Calculated properties

rock-salt InSe (space group Fm-3m), +1% uniaxial strain along [001] by r2SCAN → volume per atom 25.2 Å^3/atom